Calculated properties

## Au1 Pd4 Zn5(110) surface (P4/mmm, No. 123), 8.1 Å slab
r2SCAN+rVV10+SOC results
vacuum work function: 4.7 eV

## In1 Ni1 Ti1 Zn1(110) surface (F4̄3m, No. 216), 4.4 Å slab
MVS results
density of states within about 0.2 eV of the Fermi energy: 1.006 states/eV per atom

## Sr3Ti2RuO9 (Cmmm)
HSE06 results
density of states within about 0.4 eV of the Fermi energy: 0.053 states/eV per atom
spin polarisation in the vicinity of the Fermi level: -99.99 %
largest local spin magnetic moment μ_spin: 1.275 Bohr magnetons

## Al8 Hf3 Nb1 (R3m, No. 160), neutral aluminum monovacancy (site 2 of 4), simulation box of 48 atoms
r2SCAN results
density of states within about 0.4 eV of the Fermi energy: 0.331 states/eV per atom

## Co1 In1 Ni1 Sb1 (Pmma, No. 51)
SevenNet-0 (machine-learned potential) results
G_VRH: 32.44 GPa
Young's modulus (Voigt–Reuss–Hill average): 89.06 GPa
Poisson's ratio (Hill): 0.373
polycrystalline P-wave velocity: 4.342 km/s
transverse elastic wave velocity in the polycrystal: 1.955 km/s
Debye temperature from elastic constants: 253.7 K

## SrMg5SeS5 (P1)
HSE06 results
average distance between S and its 6 nearest neighbours: 2.690 Å

## Ca1 Co1 O8 S2 (C2/m, No. 12)
vdW-DF2 results
largest local spin magnetic moment μ_spin: 2.628 Bohr magnetons

## Fe3Ge (Pm-3m)
PBEsol+DMFT results
max. long-lived d moment (PM state): 1.498 Bohr magnetons
instantaneous d-shell moment (maximum over sites): 2.175 Bohr magnetons